Simulation summary

compound, symmetry, method, minimum Si–P interatomic distance [Å], nearest-neighbour spacing d(P–P) [Å], minimum Pr–P interatomic distance [Å]
PrSi2P6, Cmc21, r2SCAN meta-GGA, 2.18, 2.19, 2.92